Computed values

r2SCAN+rVV10 predicts that Fm-3m Xe(100) deposited on I4/mmm Sr4As2O(001) has a work of separation of 0.147 J/m², a shortest distance across of 3.80 Å and an interface dipole of -0.335 eV.